r²SCAN+rVV10 predicts that the Sr₂CdSb₂(011) surface in Cmc2₁ has a γ_surf of 0.71 J/m^2.
r²SCAN gives the (20-21) surface of Nb19Ge5 in P-3 a γ_surf of 2.30 J/m^2.
a learned potential, quasi-harmonic to first order, on a structure that the potential relaxed and DFT didn't predicts that Ti₄Ag₉C₃ in R-3m has an average linear thermal expansion coefficient at room temperature (machine-learning potential) of 14.0 ×10⁻⁶ K⁻¹, a Grüneisen parameter γ at room temperature (MLIP) of 2.16, a (∂P/∂T)_V at room temperature from a machine-learned interatomic potential of 5.18 MPa/K, an a-axis CTE at room temperature (MLIP) of 11.8 ×10⁻⁶ K⁻¹, an αb (300 K, MLIP) of 11.8 ×10⁻⁶ K⁻¹ and a thermal expansion coefficient along the c axis at room temperature from a machine-learned potential of 18.4 ×10⁻⁶ K⁻¹.
r²SCAN+rVV10 gives Ta₂Co₂InSb in P-4m2 (temperature: 300) a phonon thermal conductivity κph in the direction where it is highest, from the Boltzmann equation with r2SCAN at room temperature of 20.13 W/(m·K), an isotropic average of the lattice thermal conductivity tensor at room temperature without isotopic disorder (phonon Boltzmann equation, r2SCAN meta-GGA) of 19.78 W/(m·K), a four-phonon scattering fraction for heat-carrying modes at room temperature from the Boltzmann transport equation with r2SCAN of 3.2 %, a phonon MFP at 50% of cumulative κL at room temperature from the Boltzmann transport equation with r2SCAN of 51.7 nm, an a-axis lattice thermal conductivity at room temperature (r2SCAN, phonon BTE) of 20.13 W/(m·K) and a component of the lattice thermal conductivity tensor along b at room temperature (DFT-r2SCAN, BTE) of 20.13 W/(m·K).
Boltzmann transport at a constant relaxation time (r²SCAN's bands fitted to HSE06's, without spin-orbit coupling) gives pyrite-type magnesium ditelluride (temperature: 600, bands: hse06, doping: 21) a Seebeck coefficient at 600 K and a hole concentration of 10²¹ cm⁻³ in the constant relaxation time approximation of 95 μV/K, a conductivity effective mass m*c at 600 K for a hole concentration of 10²¹ cm⁻³ of 0.63 m₀, a Fermi surface complexity factor at a hole concentration of 10²¹ cm⁻³ and 600 K of 4.4, a (S²σ)_max for hole doping (CRTA, τ = 10 fs, T = 600 K) of 51.9 μW/(cm K²), a p-type PF_max (best axis, 600 K, τ = 10 fs) of 51.9 μW/(cm K²) and a best-to-worst-axis S²σ ratio at 600 K, at the hole concentration that maximizes the best-axis S²σ of 1.0.
r²SCAN+rVV10 gives IrPt₃Ag₄As in Amm2 a ρλ product of 12.8 10⁻¹⁶ Ω m², a ρλ along the best axis of 11.5 10⁻¹⁶ Ω m², a worst-axis ρλ product of 15.0 10⁻¹⁶ Ω m² and a signed spin polarisation of the current (majority +, minority −) of 0.00 %.
r²SCAN predicts that the KPaO₃(12-32) surface in R-3c has a γ_surf of 1.14 J/m^2.
HSE06 gives Li₂GeSe₃ in Cmc2₁ a theoretical Eg of 2.57 eV.